Calculated properties

PET-OMAD-S (machine-learned potential) predicts that tetragonal HfO$_2$ ((001) biaxial strain, ε = -3%) has an E(ε) − E(0) of 37.45 meV/atom and a mean in-plane normal stress in the tension-positive convention of -19.34 GPa.
PET-OMAD-S+D3(BJ) (machine-learned potential) predicts that ordered Cd$_{0.75}$Zn$_{0.25}$S (P$\bar{4}$3m, #215) (+1.5% shear deformation between [001] and [110]) has an E(ε) − E(0) of 0.452 meV/atom and a shearing stress (τ) of 0.432 GPa.
PET-OMat-S (machine-learned potential) gives CaCu5-type LaNi$_5$ ((11$\bar{2}$0) biaxial strain, ε = +1.5%) an E(ε) − E(0) of 4.142 meV/atom and a mean in-plane normal stress in the tension-positive convention of 3.058 GPa.
DFT (LDA) predicts that ZnIn$_2$Te$_4$ (I$\bar{4}$, #82) ((001) biaxial strain, ε = -1%) has an E(ε) − E(0) of 1.096 meV/atom and a mean in-plane normal stress in the tension-positive convention of -0.547 GPa.
PET-OMat-S (machine-learned potential) predicts that BaMg$_2$Bi$_2$ (P$\bar{3}$m1, #164) (under uniaxial strain of -1.2% in the [0001] direction) has an E(ε) − E(0) of 0.772 meV/atom and a tension-positive uniaxial stress of -0.575 GPa.
MACE-MPA-0 (machine-learned potential) predicts that TiWO$_5$ (Pmn2$_1$, #31) ((001) biaxial strain, ε = -0.5%) has an E(ε) − E(0) of 0.617 meV/atom and a mean in-plane normal stress in the tension-positive convention of -1.489 GPa.
DFT (PBE) predicts that wurtzite BeTe (P63mc) (+0.75% biaxial strain in the (0001) plane) has an E(ε) − E(0) of 0.880 meV/atom and a mean in-plane normal stress in the tension-positive convention of 1.028 GPa.
PET-OMAD-S (machine-learned potential) predicts that ZrW$_5$N$_6$ (P$\bar{3}$1m, #162) (under uniaxial strain of +1% in the [1$\bar{1}$00] direction) has an E(ε) − E(0) of 1.246 meV/atom and a tension-positive uniaxial stress of 3.800 GPa.
CHGNet 0.3.0 (machine-learned potential) predicts that RhPt (P4/mmm, #123) ((110) biaxial strain, ε = +0.8%) has an E(ε) − E(0) of 0.853 meV/atom and a mean in-plane normal stress in the tension-positive convention of 1.177 GPa.
DFT (LDA) predicts that CdHgBr4 (P-4m2) (+0.75% biaxial strain in the (001) plane) has an E(ε) − E(0) of 0.161 meV/atom and a mean in-plane normal stress in the tension-positive convention of 0.126 GPa.
DFT (PBEsol) predicts that HfGeSi$_4$N$_8$ (Pm, #6) ((001) biaxial strain, ε = -1.2%) has an E(ε) − E(0) of 3.705 meV/atom and a mean in-plane normal stress in the tension-positive convention of -4.288 GPa.
SevenNet-l3i5 (machine-learned potential) gives Ba$_2$TaSnO$_6$ (P4/mmm, #123) ((001) biaxial strain, ε = +2.4%) an E(ε) − E(0) of 14.10 meV/atom and a mean in-plane normal stress in the tension-positive convention of 6.079 GPa.